Calculated properties

[DFT-r2SCAN] Ba3O2(PO4) [Cm]: average Ba Bader charge = 1.61 e, average P Bader charge = 3.83 e, average O Bader charge = -1.44 e
[DFT-r2SCAN] Nb3SnTa4 [P4/mmm, tetragonal]: average Ta Bader charge = 0.09 e, average Nb Bader charge = 0.15 e, average Sn Bader charge = -0.84 e